When a (010)-oriented Pb3S2Te3Zn2 surface (space group Cm, No. 8) (8.2 Å thick film) is calculated with DFT (r2SCAN), the electron affinity is 3.8 eV.
When the (110) surface of TiRhAs (space group F-43m) (4.1 Å film) is calculated with N12-SX, the electron affinity is 3.3 eV.
We ran DFT (LDA) on a slab cut parallel to the (11-20) plane of As2Ge2KNa (~8 Å thick) and found that its electron affinity is 2.7 eV.
When the (11-20) surface of ZnReF6 (space group R-3) (12.9 Å film) is calculated with HISS, the electron affinity is 4.0 eV.